* amorphous mixed oxide of indium, gallium and zinc in the atomic proportions 2:2:1, O atom (bonded to 1 In and 2 Ga; 2.33 Å from the defect) at interstitial H (charge +1; as a hydroxyl; nearest metals Ga at 2.5 Å, In at 2.7 Å, Ga at 2.8 Å, Zn at 2.8 Å and In at 2.9 Å): r²SCAN (remark: such values missed their lab check; a learned potential made the glass; the sign means little, as η is near 1) electric quadrupole coupling constant C_Q of the O-17 nucleus -4.93 MHz, η (EFG) 0.92
* InGaZnO4 (amorphous, low density, 4.75 g/cm³), O atom (bonded to 1 In and 2 Ga at 1.81 to 2.23 Å), pristine, quenched model 1: HSE06 on r2SCAN geometries (remark: such values missed their lab check; a learned potential made the glass; the sign means little, as η is near 1) electric quadrupole coupling constant C_Q of the O-17 nucleus 3.88 MHz
* amorphous mixed oxide of indium, gallium and zinc in the atomic proportions 2:1:2, O atom (bonded to 2 In and 1 Zn; 3.48 Å from the defect) at an O vacancy (charge +2; the missing O was bonded to 2 In and 2 Zn; nearest metals In at 2.4 Å, Zn at 2.7 Å, In at 2.8 Å, Zn at 3.2 Å and In at 3.6 Å): LAK on r2SCAN geometries (remark: such values missed their lab check; a learned potential made the glass; includes a lasting rearrangement of the glass) electric quadrupole coupling constant C_Q of the O-17 nucleus -4.12 MHz